{"compound": "Rh–acac bond scission in Rh(acac)(CO)₂* yielding Rh(CO)₂* + acac* on Rh(211) precovered by 7.9 O per nm²", "system": "1.78 nm² cell, acac: acetylacetonate", "method": "rev-vdW-DF2", "remark": "the surface itself rearranges; DFT didn't follow the whole path", "TS Rh···O distance (bond cleavage) [Å]": 2.27, "magnitude of the TS imaginary frequency with the slab atoms held fixed [cm⁻¹]": 31, "net QTAIM charge on the adsorbate in the transition state [e]": 0.02, "zero-point vibrational energy correction to the forward reaction barrier [eV]": -0.08}